Calculated properties

[r²SCAN] Al2Ca5Sb6 [Pbam], (110) facet: surface energy γ = 0.63 J/m²
[r2SCAN+U] Fe4Mn5O12 [P-1]: density = 4.90 g/cm3, energy above the convex hull of competing phases = 8 meV/atom
[r²SCAN] AsSc2Se [P6_3/mmc], (10-12) facet: surface energy γ = 1.10 J/m²
[r²SCAN] N3Nd2Tc [Immm]: G = 107 GPa, modulus of elasticity = 266 GPa
[r²SCAN] Sr8Al12O24TeSe [P-43m], (110) surface: surface energy γ = 1.21 J/m²
[r²SCAN] B3Co10Mn [Fm-3m]: density = 8.06 g/cm3, energy above the convex hull of competing phases = 78 meV/atom, cohesive energy of the solid = 5.02 eV per atom, total DOS at the Fermi energy = 0.88 per eV per atom
[r²SCAN] N3V2Zr2 [C2/m]: volume per atom = 11.6 Å3/atom
[r²SCAN] AuMgSr [Pnma]: volume per atom = 26.2 Å3/atom